DFT results

When La2NiZnSb4 in No. 115 is calculated with DFT-PBE, the lattice constant a is 4.375 Å, the lattice constant c is 10.56 Å, the density is 7.299 g/cm³ and the mean distance to the nearest neighbour is 2.942 Å.
When CoAuGe2 in No. 31 (-3% uniaxial strain parallel to [100]) is calculated with PET-OMat-S (machine-learned potential), the volume is 15.9 Å³ per atom.
When KSr2AsCl2 in No. 187 is calculated with MACE-MPA-0 (machine-learned potential), the shear modulus (Hill average) is 11.18 GPa, the Young's modulus (Hill average) is 28.72 GPa, the elastic constant C11 is 44.41 GPa, the elastic constant C12 is 22.46 GPa, the elastic constant C13 is 5.87 GPa and the elastic constant C33 is 44.34 GPa.
We ran DFT-PBE on KScAlTaO6 in No. 99 and found that its volume is 11.8 Å³ per atom.
We ran DFT-PBEsol on a sheet of Ge2PBr (-2% biaxial strain in its plane) and found that its mean distance to the nearest neighbour is 2.472 Å, its height between the outermost atoms is 8.586 Å, its shortest distance from Br to its first shell of neighbours is 2.653 Å and its longest distance from Br to its first shell of neighbours is 2.653 Å.
We ran DFT-PBEsol on MnAl2Te4 in No. 121 and found that its net moment is 0.00 μB per atom.
When CrFeNi4O8 in No. 12 is calculated with PBE+U, the largest spin moment on one atom is 4.240 μB.
When Ba2Co3O5 in No. 71 is calculated with PBE+U, the lattice constant a is 3.624 Å, the lattice constant b is 4.342 Å and the lattice constant c is 18.14 Å.